{"compound": "Tl₃ClBr₂", "space_group": "P3̄m1", "method": "LDA", "remark": "without LO-TO splitting", "highest optical phonon frequency at Γ [cm⁻¹]": 148}
{"compound": "NaPt2Te3", "space_group": "R-3m", "method": "PET-OMAD-S+D3(BJ) (machine-learned potential)", "remark": "doubtful: it relaxed to a cell whose proportions differ from the given one's by over 8%; without LO-TO splitting", "highest optical phonon frequency at Γ [cm⁻¹]": 202}
{"compound": "ordered Ge₀.₆₂₅Si₀.₃₇₅", "space_group": "Pm", "method": "PBEsol", "remark": "without LO-TO splitting", "highest optical phonon frequency at Γ [cm⁻¹]": 401}
{"compound": "Li₅NBr₂", "space_group": "Immm", "system": "at 12 GPa", "method": "LDA", "remark": "without LO-TO splitting", "highest optical phonon frequency at Γ [cm⁻¹]": 850}
{"compound": "Ti2AgAl3", "space_group": "Cmmm", "system": "+0.75% biaxial strain in the (010) plane", "method": "r2SCAN", "remark": "without LO-TO splitting", "highest optical phonon frequency at Γ [cm⁻¹]": 333}
{"compound": "ZrTaAs₂", "space_group": "P6̄m2", "method": "PBEsol", "remark": "without LO-TO splitting", "highest optical phonon frequency at Γ [cm⁻¹]": 270}
{"compound": "Sc₂PBi", "space_group": "P6₃/mmc", "system": "at 2 GPa", "method": "LDA", "remark": "without LO-TO splitting", "highest optical phonon frequency at Γ [cm⁻¹]": 357}
{"compound": "Sr2CdPSb", "space_group": "Cmc21", "system": "on the lattice of Sr2CdAsSb", "method": "PBEsol", "remark": "without LO-TO splitting", "highest optical phonon frequency at Γ [cm⁻¹]": 225}